DFT results

CuMnTeO6 in P42nm, (100) surface, ending in 3 O over CuMnTe | r2SCAN | surface energy σ: 1.1 J/m2
Fe3Pd2Pt in Cmmm, No. 65, (010) face, outermost layer FePd, subsurface FePt | r2SCAN | surface energy σ: 2.0 J/m2
tin tetraborate in Pmn2_1, No. 31, (100) face, outermost layer a half layer of SnO, subsurface B | r2SCAN | surface energy σ: 0.7 J/m2
Zr3Pd2PtIn3 in P-62m, (10-10) surface, ending in half a plane of ZrPtIn over In | r2SCAN | surface energy σ: 1.7 J/m2
La3VO5(OH)3 in P2_1/m, No. 11, (12-1) face, outermost layer H (out of VOH), subsurface O, H, O2H, O, VO (out of VOH) and La | r²SCAN+U | surface energy σ: 0.7 J/m2
zinc hexafluorogermanate in R-3, No. 148, (0001) face, outermost layer a half layer of Zn, subsurface 3 F | r2SCAN | surface energy σ: 0.7 J/m2
Ba2Rh2In3 in C2/m, No. 12, (20-1) face, outermost layer Ba, subsurface In | r2SCAN | surface energy σ: 0.7 J/m2
Gd8Sn3O8 in C2/m, No. 12, (001) face, outermost layer a half layer of Sn, subsurface O | r2SCAN | surface energy σ: 0.9 J/m2
CuTe2I in P2_1/c, No. 14, (100) face, outermost layer I, subsurface Cu | r²SCAN+rVV10 | surface energy σ: 0.3 J/m2
germanium ditelluride in I-42d, No. 122, (100) face, outermost layer a half layer of Te, subsurface Ge | r²SCAN+rVV10 | surface energy σ: 0.4 J/m2
Bi2Ga4O9 in Pbam, No. 55, (100) face, outermost layer Bi, subsurface GaO | r2SCAN | surface energy σ: 1.0 J/m2
calcium metavanadate in C2/m, No. 12, (20-1) face, outermost layer O, subsurface V | r2SCAN | surface energy σ: 0.4 J/m2
Ca2PdGe3 in P6/mmm, (20-21) surface, ending in PdGe3 over 4 Ca | r2SCAN | surface energy σ: 0.9 J/m2
Rh3Te2 in Cmcm, No. 63, (001) face, outermost layer a half layer of Te, subsurface Rh | r2SCAN | surface energy σ: 1.1 J/m2
vanadium trioxide in Iba2, No. 45, (111) face, outermost layer 3 O, subsurface 2 O | r²SCAN+U | surface energy σ: 1.1 J/m2
Co5Ni4 in I4/mmm, No. 139, (100) face, outermost layer a half layer of CoNi2, subsurface Co2Ni | r2SCAN | surface energy σ: 2.7 J/m2
ThGeSe in I4/mmm, No. 139, (101) face, outermost layer a half layer of Ge, subsurface Se | r2SCAN | surface energy σ: 1.1 J/m2
TiAsSe in Immm, (010) surface, ending in half a plane of As over TiSe | r2SCAN | surface energy σ: 0.6 J/m2
CaBe2Ge2-type UCo2P2, (001) face, outermost layer a half layer of P, subsurface Co | r2SCAN | surface energy σ: 2.1 J/m2
half-Heusler LiAlSi, (110) face, outermost layer LiAlSi, subsurface LiAlSi | r2SCAN | surface energy σ: 0.9 J/m2
Fe3Ir in Fm-3m, No. 225, (110) face, outermost layer Fe3Ir, subsurface Fe3Ir | r2SCAN | surface energy σ: 2.5 J/m2
InSbS4 in P2/m, No. 10, (011) face, outermost layer a half layer of Sb, subsurface 2 S | r²SCAN+rVV10 | surface energy σ: 0.4 J/m2
Zr3PbO in Cmcm, No. 63, (010) face, outermost layer a half layer of Pb, subsurface 2 Zr | r2SCAN | surface energy σ: 1.4 J/m2
Li3Pd in Fm-3m, No. 225, (111) face, outermost layer a half layer of Li, subsurface Li and Pd | r2SCAN | surface energy σ: 0.7 J/m2